Simulation summary

- CdAgMg2 (Fm-3m, No. 225), at 8 gigapascals: PET-OMAD-S (machine-learned potential) volume 17.0 Å³ per atom